Formula & Symmetry & Functional & Field gradient Vzz (Cd) [×10²¹ V/m²] & Field gradient's asymmetry (Cd) & Field gradient Vzz (Ga) [×10²¹ V/m²] & Field gradient's asymmetry (Ga) & Quadrupole coupling size (Ga) [MHz] & Highest NQR line (Ga) [MHz] \\
\hline
intermetallic Ca$_{3}$Cd$_{2}$Ga & P$\bar{3}$m1 & r²SCAN & -0.97 & 0.00 & 1.02 & 0.00 & 4.23 & 2.12 \\